Computed values

Calculations on O on an interstitial site of the asymmetric 48.9° Σ51 grain boundary (1 -4 0)/(-10 -2 7) in bcc Mo (site ranked 49 of 121 from the most stable by a learned potential, 0.81 solute atoms per nm²) with GGA-PBEsol (remark: not checked against measurements) yield an energy of segregation from the most favorable bulk Mo site (negative for exothermic segregation) of -1.90 eV.